cubic MgBa2TeO6 in #225 | r2SCAN | r²SCAN energy gap without spin-orbit interaction: 2.91 eV
triclinic C18H32CdN6O6S2 in #2 | r2SCAN | r²SCAN energy gap without spin-orbit interaction: 2.84 eV
orthorhombic CdPb3Cl8 in #21 | r2SCAN | r²SCAN energy gap without spin-orbit interaction: 3.20 eV
rock-salt indium nitride | r2SCAN | r²SCAN energy gap without spin-orbit interaction: 0.42 eV; vs experiment: InN (P63mc): band gap 0.69 eV
orthorhombic Ba3As2O in #55 | r2SCAN | r²SCAN energy gap without spin-orbit interaction: 0.72 eV
orthorhombic ZnCaBaSe3 in #63 | r2SCAN | r²SCAN energy gap without spin-orbit interaction: 2.23 eV
hexagonal Li9Mg3P4O16F3 in #173 | r2SCAN | r²SCAN energy gap without spin-orbit interaction: 6.55 eV
triclinic C20H30N8O8 in #2 | r2SCAN | r²SCAN energy gap without spin-orbit interaction: 2.24 eV
monoclinic Tl2LiNaF8 in #10 | r2SCAN | r²SCAN energy gap without spin-orbit interaction: 2.82 eV
Sr3TiO5 in I4/mcm | r2SCAN | r²SCAN energy gap without spin-orbit interaction: 3.47 eV
orthorhombic MgNaAsO4 in #62 | r2SCAN | r²SCAN energy gap without spin-orbit interaction: 4.43 eV
monoclinic Rb4AsH in #15 | r2SCAN | r²SCAN energy gap without spin-orbit interaction: 0.68 eV